A (100)-oriented surface of MoBa<sub>2</sub>O<sub>5</sub> (Pna2<sub>1</sub>) was studied in r2SCAN, where its surface energy σ equals 0.55 J/m2.

Within r2SCAN+rVV10, a (100)-oriented surface of GaBeAsTe (Pmn2<sub>1</sub>) is found to have a surface energy σ of 0.65 J/m2.

A (211)-oriented surface of platinum digermanide (Fm-3m) was studied in r2SCAN, where its surface energy σ equals 0.82 J/m2.

Within r2SCAN, a (110)-oriented surface of NiLuC<sub>2</sub> (Cm) (ISPIN = 1) is found to have a surface energy σ of 1.62 J/m2.

Within r2SCAN+rVV10, the (011) surface of CuPS (Pnma) is found to have a surface energy σ of 0.63 J/m2.

A (211) slab of YMnCo4 (F-43m, no. 216) was studied in r2SCAN, where its surface energy σ equals 2.01 J/m2.

The (11-1) surface of AgCd2GaSe2S2 (Cm) was studied in r2SCAN+rVV10, where its surface energy σ equals 0.37 J/m2.

The (01-11) surface of ScMo2C2H (P-3m1) was studied in r2SCAN, where its surface energy σ equals 2.03 J/m2.